- normal spinel magnesium aluminate, substitutional Pd impurity at the Al site: DD-RSH-CAM zero-phonon line (ZPL) for hole capture at q = -1 4.62 eV, reorganisation energy λ for hole capture by a centre of charge -1 1.61 eV, mean energy of the phonons coupled to hole capture by a centre of charge -1 69 meV, lower-bound Huang-Rhys factor for capture of a hole by the defect with charge -1 23.4, classical barrier height E_b for nonradiative h⁺ capture at q = -1 1.40 eV, free-to-bound emission peak (radiative hole capture, initial q = -1) 3.01 eV
- luzonite Ga₀.₇₅Al₀.₂₅As, substitutional Ba impurity at the Al site, alloy with ordered site occupancies: HSE06 (remark: not checked against measurements) zero-phonon line for electron capture in charge state 0 1.00 eV, Franck–Condon relaxation energy on electron trapping by the 0 charge state 0.35 eV, avg. phonon energy (e⁻ capture at q = 0) 13 meV, lower limit of the Huang-Rhys parameter for electron capture at q = 0 25.9, classical nonradiative multiphonon (NMP) barrier for electron capture in charge state 0 0.31 eV, luminescence band maximum for radiative capture of an electron by the defect with charge 0 0.65 eV
- zinc blende aluminum phosphide, substitutional Gd impurity at the Al site: HSE06 (remark: a charge may not be stable) zero-phonon line for electron capture in charge state +1 2.05 eV, Franck–Condon relaxation energy on electron trapping by the +1 charge state 0.47 eV, avg. phonon energy (e⁻ capture at q = +1) 30 meV, classical nonradiative multiphonon (NMP) barrier for electron capture in charge state +1 1.34 eV, luminescence band maximum for radiative capture of an electron by the defect with charge +1 1.58 eV, emission FWHM at 300 K for electron capture in charge state +1 0.39 eV
- ordered Ga₀.₂₅Al₀.₇₅P (space group P4̄3m, cubic), substitutional Pt impurity at the Ga site, alloy with ordered site occupancies: DD-RSH-CAM zero-phonon line (ZPL) for hole capture at q = -1 1.38 eV, reorganisation energy λ for hole capture by a centre of charge -1 0.28 eV, mean energy of the phonons coupled to hole capture by a centre of charge -1 35 meV, lower-bound Huang-Rhys factor for capture of a hole by the defect with charge -1 7.9, classical barrier height E_b for nonradiative h⁺ capture at q = -1 1.11 eV, free-to-bound emission peak (radiative hole capture, initial q = -1) 1.11 eV